Calculations on P incorporated on the N sublattice ($\mathrm{P_{N}}$) in C$_{9}$H$_{5}$N$_{3}$ (P2$_{1}$/c) (4e (0.38, 0.04, 0.66), μ$_{i}$ from equilibrium with the host's decomposition phases) with r²SCAN+rVV10 with HSE06 band edges yield a formation energy with Fermi level at valence band top (charge 0) of 2.04 eV.

Calculations on Ho incorporated on the Sr sublattice ($\mathrm{Ho_{Sr}}$) in ordered Ba$_{1.5}$Sr$_{0.5}$ZnWO$_{6}$ (R3m) with r²SCAN with HSE06 band edges (remark: further charges may be stable) yield a zero phonon line (hole capture at charge 0) of 3.69 eV, a relaxation energy (hole capture at charge 0) of 0.85 eV, a mean phonon energy (hole capture at charge 0) of 76 meV, a lower bound on the Huang Rhys factor (hole capture at charge 0) of 11.2, a classical barrier to nonradiative capture (hole capture at charge 0) of 2.35 eV and an emission peak if radiative (hole capture at charge 0) of 2.83 eV.

Calculations on SnMgCu$_{2}$Te$_{4}$(110) surface (I$\bar{4}$2m) (Cu$_{2}$Te$_{2}$-terminated, with MgSnTe$_{2}$ beneath, from the bulk band edges) with r²SCAN+rVV10 yield an electron affinity of 4.97 eV.

With r²SCAN+rVV10 with HSE06 band edges, we obtain for a substitutional iron impurity at the dysprosium site in RbDyS2 (R-3m, no. 166) a zero phonon line (hole capture at charge -1) of 1.84 eV, a relaxation energy (hole capture at charge -1) of 0.40 eV, a mean phonon energy (hole capture at charge -1) of 27 meV, a lower bound on the Huang Rhys factor (hole capture at charge -1) of 14.8, a classical barrier to nonradiative capture (hole capture at charge -1) of 1.28 eV and an emission peak if radiative (hole capture at charge -1) of 1.44 eV.